Computed values

We ran r2SCAN+rVV10 on thallium vanadium selenide (TlV5Se8) in Cm, no. 8 (remark: the magnetic order is undecided) and found that its largest atomic moment is 1.81 μB, its magnetisation is 0.08 T and its lead of parallel spins over the best other order is 0.0 meV per magnetic atom.
We ran r2SCAN meta-GGA on Mn7Fe intermetallic in P4/mmm, no. 123 and found that its largest atomic moment is 3.72 μB, its magnetisation is 0.54 T and its size of the spin polarisation at Fermi level is 15 %.
When TiWNi6 in P4/mmm is calculated with r2SCAN meta-GGA, the largest atomic moment is 0.47 μB, the magnetisation is 0.21 T and the size of the spin polarisation at Fermi level is 50 %.
We ran r2SCAN meta-GGA on MnCo3Si4 in R3 and found that its largest atomic moment is 0.61 μB, its magnetisation is 0.27 T, its size of the spin polarisation at Fermi level is 41 % and its lead of parallel spins over the best other order is 26 meV per magnetic atom.
We ran r2SCAN meta-GGA on iron indium silicide (Fe5In3Si2) in Cmcm, no. 63 and found that its largest atomic moment is 2.56 μB, its magnetisation is 0.00 T, its size of the spin polarisation at Fermi level is 0.00 % and its lead of parallel spins over the best other order is -18 meV per magnetic atom.
We ran DFT (PBEsol) on DyCoSn intermetallic in Pnma, no. 62 (remark: 4f moments left out; the magnetic order is undecided) and found that its largest atomic moment is 0.35 μB, its magnetisation is 0.00 T, its size of the spin polarisation at Fermi level is 0.00 % and its lead of parallel spins over the best other order is -2 meV per magnetic atom.
We ran r2SCAN meta-GGA on HfMnPt6 intermetallic in Fm-3m, no. 225 and found that its largest atomic moment is 4.23 μB, its magnetisation is 0.00 T, its size of the spin polarisation at Fermi level is 0.00 % and its lead of parallel spins over the best other order is -73 meV per magnetic atom.
We ran r2SCAN meta-GGA on NiCoAs2S2 in P21 and found that its largest atomic moment is 0.61 μB, its magnetisation is 0.13 T, its size of the spin polarisation at Fermi level is 100 % and its lead of parallel spins over the best other order is 18 meV per magnetic atom.
When La4SiO2 in Cmcm is calculated with r2SCAN meta-GGA (remark: the magnetic order is undecided), the largest atomic moment is 0.09 μB, the magnetisation is 0.06 T and the size of the spin polarisation at Fermi level is 15 %.
When zirconium titanium antimonide (ZrTiSb) in I4/mmm, no. 139 is calculated with r2SCAN meta-GGA, the largest atomic moment is 0.57 μB, the magnetisation is 0.00 T, the size of the spin polarisation at Fermi level is 0.00 % and the lead of parallel spins over the best other order is -11 meV per magnetic atom.
We ran r2SCAN+U on lanthanum hexaferrite in P63/mmc, no. 194 and found that its largest atomic moment is 3.93 μB, its magnetisation is 0.64 T and its lead of parallel spins over the best other order is -209 meV per magnetic atom.
When Zr4Co7Ga6 intermetallic in Im-3m, no. 229 is calculated with r2SCAN meta-GGA, the largest atomic moment is 1.49 μB, the magnetisation is 0.00 T and the size of the spin polarisation at Fermi level is 0.00 %.
We ran r2SCAN meta-GGA on MoMn3Ni12 in P4/mmm (remark: the magnetic order is undecided) and found that its largest atomic moment is 3.64 μB, its magnetisation is 0.00 T, its size of the spin polarisation at Fermi level is 0.00 % and its lead of parallel spins over the best other order is -1 meV per magnetic atom.
When Cu2MnSn in Fm-3m is calculated with r2SCAN meta-GGA, the largest atomic moment is 3.98 μB, the magnetisation is 0.81 T, the size of the spin polarisation at Fermi level is 21 % and the lead of parallel spins over the best other order is 102 meV per magnetic atom. Experiment gives it an ordered moment of 4.1 μB (Heusler, for Mn) and a saturation moment per atom of 1.03 μB (L21, spontaneous magnetisation at 4.2 or 5 K).
We ran r2SCAN+rVV10 on Ca16Mg7MoBi16 intermetallic in P1, no. 1 and found that its largest atomic moment is 2.66 μB, its magnetisation is 0.00 T and its lead of parallel spins over the best other order is -2 meV per magnetic atom.
When Pb2Bi2NiTi3O12 in P1 is calculated with r2SCAN+U, the largest atomic moment is 1.67 μB, the magnetisation is 0.00 T and the lead of parallel spins over the best other order is -2 meV per magnetic atom.